{"formula": "gas-phase dissociation SnMe3Et → SnMe3 + C2H5", "xc": "CCSD(T)//ωB97X-D3(BJ)", "remark": "not checked against measurements", "bond dissociation energy at 0 K [eV]": 2.85}
{"formula": "the gas-phase dissociation GeMe3(dmp) → GeMe3 + dmp", "case": "dmp: 3-dimethylaminopropyl", "xc": "PBE0-D3(BJ)//ωB97X-D3(BJ)", "remark": "not checked against measurements", "bond dissociation energy at 0 K [eV]": 3.20}
{"formula": "the gas-phase dissociation MoO2Cl2(thf) → MoO2Cl(thf) + Cl", "case": "thf: tetrahydrofuran", "xc": "PBE0-D3(BJ)//ωB97X-D3(BJ)", "remark": "not checked against measurements", "bond dissociation energy at 0 K [eV]": 3.37}
{"formula": "the gas-phase dissociation CuCp(NH3) → CuCp + NH3", "xc": "CCSD(T)//ωB97X-D3(BJ)", "remark": "not checked against measurements", "bond dissociation energy at 0 K [eV]": 1.60}
{"formula": "gas-phase dissociation Zr(GeH3)(NMe2)3 → Zr(GeH3)(NMe2)2 + NMe2", "xc": "B2GP-PLYP-D3(BJ)//ωB97X-D3(BJ)", "remark": "not checked against measurements", "bond dissociation energy at 0 K [eV]": 4.18}
{"formula": "gas-phase dissociation SeCl(OSiMe3) → Se(OSiMe3) + Cl", "xc": "CCSD(T)//ωB97X-D3(BJ)", "remark": "not checked against measurements", "bond dissociation energy at 0 K [eV]": 2.62}
{"formula": "Co(CO)(NO)·OC4H8 → Co(CO)(NO) + OC4H8 (gas phase)", "case": "thf: tetrahydrofuran", "xc": "ωB97M-V//ωB97X-D3(BJ)", "remark": "not checked against measurements; spin-contaminated", "bond dissociation energy at 0 K [eV]": 1.03}
{"formula": "the gas-phase dissociation MnCp(CO)(NH3) → Mn(CO)(NH3) + Cp", "xc": "ωB97M-V//ωB97X-D3(BJ)", "remark": "not checked against measurements; a ground state's spin is unsure; spin-contaminated", "bond dissociation energy at 0 K [eV]": 3.23}
{"formula": "the gas-phase dissociation SeMe(NHtBu) → Se(NHtBu) + CH3", "xc": "PBE0-D3(BJ)//ωB97X-D3(BJ)", "remark": "not checked against measurements", "bond dissociation energy at 0 K [eV]": 2.22}
{"formula": "gas-phase dissociation SbH2(OSiMe3) → SbH2 + OSiMe3", "xc": "PBE0-D3(BJ)//ωB97X-D3(BJ)", "remark": "not checked against measurements", "bond dissociation energy at 0 K [eV]": 3.27}
{"formula": "gas-phase dissociation Mn(EtCp)(OH) → Mn(OH) + EtCp", "xc": "PBE0-D3(BJ)//ωB97X-D3(BJ)", "remark": "not checked against measurements", "bond dissociation energy at 0 K [eV]": 3.10}
{"formula": "gas-phase dissociation TiH(vinyl)3 → TiH(vinyl)2 + C2H3", "xc": "CCSD(T)//ωB97X-D3(BJ)", "remark": "not checked against measurements; some of this molecule's thresholds have a large triples correction", "bond dissociation energy at 0 K [eV]": 2.97}